Simulation summary

We ran r²SCAN on LiBS2O8 (space group Pc, #7) and found that its volume is 12.7 Å3/atom. When TiPd5Au2 (space group I4/mmm, #139) is calculated with r²SCAN, the volume is 15.5 Å3/atom. We ran r2SCAN+rVV10 on C20H24Cl2N8Ru (space group I4, #79) and found that its volume is 9.9 Å3/atom. When HgScTc2O8 (space group P-3m1, #164) is calculated with r2SCAN+rVV10, the volume is 18.4 Å3/atom. When Ba2MnNbS6 (space group R-3m, #166) is calculated with r²SCAN, the volume is 23.2 Å3/atom. When Ti3PdN (space group Imma, #74) is calculated with r²SCAN, the volume is 13.7 Å3/atom. We ran r2SCAN+rVV10 on La4PtPTe2 (space group P2/m) and found that its volume is 30.8 Å3/atom. We ran r²SCAN on Ag3OsBr2F6 (space group C2/m, #12) and found that its volume is 18.7 Å3/atom. We ran r²SCAN on KTlUO4 (space group I4mm, #107) and found that its volume is 18.3 Å3/atom. When SrCa3Br8 (space group R-3m) is calculated with r2SCAN+rVV10, the volume is 33.3 Å3/atom. We ran r²SCAN on Na3Y2InO6 (space group C2/m, #12) and found that its volume is 13.3 Å3/atom. When CuCo2Cr6Se12 (space group C2/m, #12) is calculated with r²SCAN, the volume is 19.1 Å3/atom.